Calculated properties

We ran PET-OMat-S+D3(BJ) (machine-learned potential) on NaBaCdSb (F-43m) and found that its ΔEf is -0.5 eV/atom.